Calculated properties

Crystal; System; Functional; Remark; ε(0/-2) − E_VBM (monoclinic HfO2) [eV]
O vacancy with 2 added F atoms near the monoclinic HfO2(001)/amorphous SiO2 interface; 0.6 Å into the amorphous SiO2 from interface 1; HISS; "one site in one model; the same calculation in HSE06 missed its lab check"; 6.05